Calculated properties

r2SCAN run on tetragonal YNiAs₂ (P4/nmm) finished: electrons per atom (filled shells, Y 4d) = 2.2, electrons per atom (filled shells, Ni 3d) = 8.9, band centre from the Fermi level (filled shells, Ni 3d) = -2.04 eV, electrons per atom (filled shells, As 4s) = 1.6, band centre from the Fermi level (filled shells, As 4s) = -11.43 eV, electrons per atom (filled shells, As 4p) = 3.6
r2SCAN run on monoclinic Y₃Pt₂Ge₄ (C2/m) finished: electrons per atom (filled shells, Y 4d) = 2.0, band centre from the Fermi level (filled shells, Y 4d) = -2.64 eV, electrons per atom (filled shells, Pt 5d) = 9.0, band centre from the Fermi level (filled shells, Pt 5d) = -3.77 eV, electrons per atom (filled shells, Ge 4s) = 1.3, band centre from the Fermi level (filled shells, Ge 4s) = -9.12 eV
r2SCAN+rVV10 run on rhombohedral HgCdS₂ (R3m) finished: electrons per atom (filled shells, Hg 5d) = 10, band centre from the valence band top (filled shells, Hg 5d) = -6.29 eV, electrons per atom (filled shells, Cd 4d) = 10, band centre from the valence band top (filled shells, Cd 4d) = -7.90 eV, electrons per atom (filled shells, S 3p) = 5.1, band centre from the valence band top (filled shells, S 3p) = -2.43 eV
r2SCAN+rVV10 run on rhombohedral K₅AuSb₂ (R3̄m) finished: electrons per atom (filled shells, K 3p) = 6.0, band centre from the valence band top (filled shells, K 3p) = -14.95 eV, electrons per atom (filled shells, Au 5d) = 9.8, band centre from the valence band top (filled shells, Au 5d) = -3.79 eV, electrons per atom (filled shells, Sb 5s) = 1.7, band centre from the valence band top (filled shells, Sb 5s) = -8.18 eV
r2SCAN+U run on monoclinic Li₄Co₃Sn₃Sb₂O₁₆ (Cm) finished: electrons per atom (filled shells, Sb 5s) = 0.7, band centre from the valence band top (filled shells, Sb 5s) = -9.20 eV, electrons per atom (filled shells, Sb 5p) = 1.1, band centre from the valence band top (filled shells, Sb 5p) = -5.73 eV, electrons per atom (filled shells, O 2p) = 5.1, band centre from the valence band top (filled shells, O 2p) = -3.75 eV
r2SCAN run on MgIn2Ga (P4/mmm) finished: electrons per atom (filled shells, Ga 4p) = 2.1, band centre from the Fermi level (filled shells, Ga 4p) = -3.35 eV
r2SCAN+rVV10 run on monoclinic SrBiGaS₄ (P2₁/m) finished: electrons per atom (filled shells, S 3p) = 4.8, band centre from the valence band top (filled shells, S 3p) = -2.06 eV
r2SCAN run on monoclinic CoIrSb₆ (C2/m) finished: electrons per atom (filled shells, Sb 5p) = 3.3, band centre from the valence band top (filled shells, Sb 5p) = -3.45 eV
r2SCAN run on Zr2Si (I4/mmm) finished: electrons per atom (filled shells, Zr 4d) = 3.2, band centre from the Fermi level (filled shells, Zr 4d) = -1.70 eV, electrons per atom (filled shells, Si 3p) = 3.1, band centre from the Fermi level (filled shells, Si 3p) = -2.57 eV
r2SCAN run on monoclinic Sr₂PbSnO₆ (P2₁/c) finished: electrons per atom (filled shells, Pb 6s) = 0.9, band centre from the valence band top (filled shells, Pb 6s) = -6.93 eV, electrons per atom (filled shells, Pb 6p) = 0.9, band centre from the valence band top (filled shells, Pb 6p) = -3.12 eV, electrons per atom (filled shells, Sn 5s) = 0.6, band centre from the valence band top (filled shells, Sn 5s) = -6.02 eV
r2SCAN+rVV10 run on monoclinic AuSbPo (C2/c) finished: electrons per atom (filled shells, Au 5d) = 9.6, band centre from the Fermi level (filled shells, Au 5d) = -4.77 eV, electrons per atom (filled shells, Sb 5s) = 1.9, band centre from the Fermi level (filled shells, Sb 5s) = -9.11 eV, electrons per atom (filled shells, Sb 5p) = 3.2, band centre from the Fermi level (filled shells, Sb 5p) = -3.21 eV
r2SCAN run on monoclinic BaPd₂SnS₄ (C2) finished: electrons per atom (filled shells, Ba 5p) = 6.0, band centre from the valence band top (filled shells, Ba 5p) = -12.63 eV, electrons per atom (filled shells, Pd 4d) = 9.0, band centre from the valence band top (filled shells, Pd 4d) = -2.58 eV, electrons per atom (filled shells, Sn 5s) = 1.3, band centre from the valence band top (filled shells, Sn 5s) = -7.86 eV
r2SCAN+rVV10 run on SrPoO3·H2O (P21/c) finished: electrons per atom (filled shells, Po 6p) = 1.9, band centre from the valence band top (filled shells, Po 6p) = -3.37 eV, electrons per atom (filled shells, O 2p) = 5.1, band centre from the valence band top (filled shells, O 2p) = -1.90 eV, electrons per atom (filled shells, H 1s) = 0.4, band centre from the valence band top (filled shells, H 1s) = -6.61 eV
r2SCAN+U run on monoclinic Sr₂UF₈ (C2/m) finished: electrons per atom (filled shells, U 6d) = 1.1, band centre from the valence band top (filled shells, U 6d) = -5.55 eV, electrons per atom (filled shells, U 5f) = 2.6, band centre from the valence band top (filled shells, U 5f) = -0.94 eV, electrons per atom (filled shells, F 2p) = 5.6, band centre from the valence band top (filled shells, F 2p) = -4.09 eV
r2SCAN+U run on Np2O2Cl5 (C2/m) finished: electrons per atom (filled shells, Cl 3p) = 5.3, band centre from the Fermi level (filled shells, Cl 3p) = -2.30 eV
r2SCAN run on monoclinic Cu₂HgGeSeS₃ (Cm) finished: electrons per atom (filled shells, Cu 3d) = 9.8, band centre from the valence band top (filled shells, Cu 3d) = -1.90 eV, electrons per atom (filled shells, Hg 5d) = 10, band centre from the valence band top (filled shells, Hg 5d) = -7.33 eV, electrons per atom (filled shells, Ge 4s) = 1.3, band centre from the valence band top (filled shells, Ge 4s) = -10.67 eV
r2SCAN run on cubic NpIn₇ (Fm3̄m) finished: electrons per atom (filled shells, Np 6d) = 2.7, band centre from the Fermi level (filled shells, Np 6d) = -2.40 eV, electrons per atom (filled shells, Np 5f) = 4.1, band centre from the Fermi level (filled shells, Np 5f) = -1.32 eV, electrons per atom (filled shells, In 5s) = 1.2, band centre from the Fermi level (filled shells, In 5s) = -4.82 eV
r2SCAN run on cubic CaZn₁₃ (Fm3̄c) finished: electrons per atom (filled shells, Zn 3d) = 10, band centre from the Fermi level (filled shells, Zn 3d) = -8.14 eV
r2SCAN run on orthorhombic BaPt₂Sn (Pnma) finished: electrons per atom (filled shells, Sn 5p) = 2.7, band centre from the Fermi level (filled shells, Sn 5p) = -3.68 eV
r2SCAN+rVV10 run on monoclinic C₂₃H₁₂OS₂ (C2) finished: electrons per atom (filled shells, S 3p) = 3.7, band centre from the valence band top (filled shells, S 3p) = -4.15 eV
r2SCAN+U+rVV10 run on C3H8CoN2O6 (P212121) finished: electrons per atom (filled shells, N 2p) = 3.8, band centre from the valence band top (filled shells, N 2p) = -6.87 eV, electrons per atom (filled shells, H 1s) = 0.6, band centre from the valence band top (filled shells, H 1s) = -6.92 eV, electrons per atom (filled shells, Co 3d) = 7.2, band centre from the valence band top (filled shells, Co 3d) = -1.97 eV
r2SCAN run on orthorhombic Rh₂Zn₅ (Pbam) finished: electrons per atom (filled shells, Rh 4d) = 8.9, band centre from the Fermi level (filled shells, Rh 4d) = -2.70 eV, electrons per atom (filled shells, Zn 3d) = 10, band centre from the Fermi level (filled shells, Zn 3d) = -7.55 eV
r2SCAN run on γ-Si₃N₄ finished: electrons per atom (filled shells, Si 3p) = 1.1, band centre from the valence band top (filled shells, Si 3p) = -4.70 eV, electrons per atom (filled shells, N 2p) = 4.5, band centre from the valence band top (filled shells, N 2p) = -3.55 eV
r2SCAN run on orthorhombic Ba₂BN₂F (Pnma) finished: electrons per atom (filled shells, Ba 5p) = 5.9, band centre from the valence band top (filled shells, Ba 5p) = -11.80 eV, electrons per atom (filled shells, B 2p) = 1.6, band centre from the valence band top (filled shells, B 2p) = -2.62 eV, electrons per atom (filled shells, N 2p) = 4.5, band centre from the valence band top (filled shells, N 2p) = -1.90 eV
r2SCAN+U+rVV10 run on O1-CoO2 (P-3m1) finished: electrons per atom (filled shells, Co 3d) = 6.9, band centre from the valence band top (filled shells, Co 3d) = -3.62 eV, electrons per atom (filled shells, O 2p) = 4.8, band centre from the valence band top (filled shells, O 2p) = -3.10 eV
r2SCAN+rVV10 run on tetragonal LaBi₂Cu₂O₄S₂ (I4/mmm) finished: electrons per atom (filled shells, La 5d) = 1.1, band centre from the Fermi level (filled shells, La 5d) = -3.77 eV, electrons per atom (filled shells, La 4f) = 0.2, band centre from the Fermi level (filled shells, La 4f) = -2.52 eV, electrons per atom (filled shells, Bi 6s) = 1.7, band centre from the Fermi level (filled shells, Bi 6s) = -9.32 eV
r2SCAN run on orthorhombic Dy₃Ru₂Ge₃ (Cmcm) finished: electrons per atom (filled shells, Ge 4p) = 2.9, band centre from the Fermi level (filled shells, Ge 4p) = -2.93 eV
r2SCAN run on rhombohedral Mg₄Au₃ (R3̄m) finished: electrons per atom (filled shells, Au 5d) = 9.8, band centre from the Fermi level (filled shells, Au 5d) = -5.20 eV
r2SCAN run on tetragonal Sr₂Pd₃PtGe₄ (P4̄m2) finished: electrons per atom (filled shells, Ge 4p) = 3.0, band centre from the Fermi level (filled shells, Ge 4p) = -3.18 eV
r2SCAN run on tetragonal Rb₃MgH₅ (I4/mcm) finished: electrons per atom (filled shells, Rb 4p) = 6.0, band centre from the valence band top (filled shells, Rb 4p) = -10.82 eV, electrons per atom (filled shells, H 1s) = 1.6, band centre from the valence band top (filled shells, H 1s) = -1.55 eV
r2SCAN run on rhombohedral HfTi₃Bi₃ (R3̄) finished: electrons per atom (filled shells, Hf 5d) = 3.1, band centre from the Fermi level (filled shells, Hf 5d) = -2.13 eV, electrons per atom (filled shells, Ti 3d) = 2.9, band centre from the Fermi level (filled shells, Ti 3d) = -1.46 eV, electrons per atom (filled shells, Bi 6s) = 1.7, band centre from the Fermi level (filled shells, Bi 6s) = -11.29 eV
r2SCAN run on tetragonal Hf₄Ni₁₅Al (P4/mmm) finished: electrons per atom (filled shells, Hf 5d) = 3.3, band centre from the Fermi level (filled shells, Hf 5d) = -3.37 eV, electrons per atom (filled shells, Ni 3d) = 8.9, band centre from the Fermi level (filled shells, Ni 3d) = -2.11 eV, electrons per atom (filled shells, Al 3p) = 2.4, band centre from the Fermi level (filled shells, Al 3p) = -4.20 eV